Calculated properties

r2SCAN+rVV10 run on bare GaN(10-10), gain peak (mostly the rock of CH3 bonded to N; the 2nd highest in wavenumber of 4 such) in the infrared difference spectrum (after less before, reacting groups only, field normal to the surface, 20 cm-1 line width) of the step Hf(NMe2)4 → Hf(NMe2)3* + NMe2*, 1.0 nm² cell (remark: not checked against measurements; the product may have lower forms) finished: increase in IIR per cell, reported as one line of the same peak amplitude = 2.7 km/mol
transition-state theory with Eckart tunneling on r2SCAN-D4//ωB97X-D3(BJ) run on protonolysis reaction WOF4(g) + CH3CH2OH(g) → WO(CH3CH2O)F3(g) + HF(g) (remark: the same calculation in ωB97M-V missed its lab check on rates; overstated, as the saddle lies below the reactants) finished: log10(k∞/cm³ molecule⁻¹ s⁻¹) at 100 °C = -13.2, log10(k∞/cm³ molecule⁻¹ s⁻¹) at 200 °C = -13.5, log10(k∞/cm³ molecule⁻¹ s⁻¹) at 300 °C = -13.7, log10(k∞/cm³ molecule⁻¹ s⁻¹) at 400 °C = -13.8
G0W0@ωB97X-D3(BJ)//ωB97X-D3(BJ) run on gaseous Mo(vinyl)F5, name: pentafluoro(vinyl)molybdenum (remark: not checked against measurements) finished: ionization energy of occupied level 13, counted from the highest, degenerate levels grouped = 18.2 eV, ionization energy of occupied level 14, counted from the highest, degenerate levels grouped = 18.2 eV, ionization energy of occupied level 15, counted from the highest, degenerate levels grouped = 20.1 eV, ionization energy of occupied level 16, counted from the highest, degenerate levels grouped = 25.3 eV, ionization energy of occupied level 17, counted from the highest, degenerate levels grouped = 36.3 eV, ionization energy of occupied level 18, counted from the highest, degenerate levels grouped = 37.1 eV
r2SCAN meta-GGA run on Ta4N5 (No. 87), diffusion of interstitial Rh (remark: not checked against measurements) finished: energy barrier for migration parallel to [001] = 4.30 eV, upper bound on the barrier to 3D long-range migration, Em = 4.40 eV, solution energy at the highest saddle point, relative to bulk Rh = 7.33 eV
LAK on r2SCAN geometries run on non-crystalline Ga2O3, O atom (bonded to 3 Ga at 1.85 to 1.94 Å), no defects, quench #8 (remark: such values missed their lab check; a learned potential made the glass) finished: ¹⁷O C_Q = 4.75 MHz
LAK on r2SCAN geometries run on amorphous In-Ga-Zn-O (In:Ga:Zn = 10:1:1), In atom (bonded to 4 O; to 5 O without the defect; 2.61 Å from the defect) at an O vacancy (charge 0; the missing O was bonded to 2 In and 1 Ga; nearest metals In at 1.7 Å, Ga at 1.8 Å, In at 2.6 Å, Zn at 3.7 Å and Ga at 3.8 Å) (remark: such values missed their lab check, which had only other elements; a learned potential made the glass) finished: ¹¹⁵In nuclear quadrupole coupling constant (C_Q) = -306 MHz
DFT-LDA run on monoclinic HfO2 of space group P21/c doped with Sc at a 6.25% cation-site fraction and H at a 3.12% anion-site fraction, fully relaxed Hf30Sc2O62H2 supercell, one special quasi-random structure (remark: not checked against measurements) finished: shortest edge length of the pseudo-cubic unit cell = 5.054 Å, intermediate pseudocubic lattice constant = 5.126 Å, length of the longest pseudocubic cell edge = 5.219 Å
r2SCAN-D4//ωB97X-D3(BJ) run on gas-phase dissociative electron attachment e⁻ + VCl3(OtBu) → VCl3 + OtBu⁻ (remark: not checked against measurements) finished: Eth (thermochemical, 0 K) = 1.96 eV